CaAs₂P(1 0 0) (P1̄, triclinic) by r2SCAN+rVV10 -> surface energy 0.52 J/m²
CuSiO₃ (Pmma, orthorhombic) by r2SCAN+U+rVV10 -> largest atomic moment 0.74 μB, magnetisation 0.00 T, lead of parallel spins over the best other order -2 meV per magnetic atom
SnNa₄O₃(1 5 1̄) (Cc, monoclinic) by r2SCAN meta-GGA -> surface energy 0.59 J/m²
NiNb3S6 (P6322) by r2SCAN meta-GGA -> shear modulus 63 GPa, Young's modulus 153 GPa